First-principles data

compound	case	method	remark	Ea relative to separately adsorbed reactants [eV]	reverse reaction barrier with respect to separately adsorbed products [eV]
reaction H2* + I* → HI* + H* on Al-terminated θ-CuAl2(001) precovered with 6.8 I per nm²	lateral cell area: 1.46 nm²	r2SCAN+rVV10//rev-vdW-DF2	the same calculation in rev-vdW-DF2 missed its lab check on clean surfaces' barriers; the surface itself rearranges; the path may rise further; only an estimate, as no saddle converged	0.58	0.61